First-principles data

Calculations on cubic VIn₃O₆ (No. 206) with r²SCAN+U yield a volume per atom of 12.4 Å³/atom.
Calculations on monoclinic Ca₂P₂Se₆ (No. 14) with HSE06 yield a calculated bandgap of 3.19 eV.
With r2SCAN, we obtain for the (021) surface of Ba4Cu3Mn2O4S4 (Ibam) a workfunction of 2.94 eV.
With r²SCAN's bands fitted to HSE06's (with spin-orbit coupling), we obtain for rhombohedral Bi₄Te₃Se₃ (No. 160) an E_CBM − E_VBM of the bands used (HSE06+SOC) of 0.23 eV.
With r2SCAN, we obtain for hexagonal SnCs₂Ge₃O₉ (No. 176) a mass density of 5.09 g cm⁻³, an energy above the convex hull of competing phases of -40 meV/atom and a cohesive energy Ec of 4.72 eV atom⁻¹.
With HSE06, we obtain for AgIn2AsS2 (I-4m2) a birefringence at 248 nm from the HSE06 band structure of 0.205 and a n(248 nm, HSE06) of 2.85.
With Boltzmann equation in r²SCAN, we obtain for monoclinic Zn₂Ba₃P₄ (No. 12) (remark: without scattering by electrons) an anisotropy factor κ_lat(max)/κ_lat(min) at T = 300 K from the BTE with the r2SCAN meta-GGA of 1.43, a lowest directional κL at 300 K (r2SCAN) of 1.72 W m⁻¹ K⁻¹ and a κl,avg (300 K, phonon BTE, r2SCAN) of 2.06 W m⁻¹ K⁻¹.
With r²SCAN+rVV10, we obtain for Ti5NbC3 (C2/m) a mass density of 5.12 g cm⁻³, an energy above the convex hull of competing phases of 45 meV/atom, a cohesive energy Ec of 6.78 eV atom⁻¹ and an electronic density of states at the Fermi level N(EF) of 0.56 per eV per atom.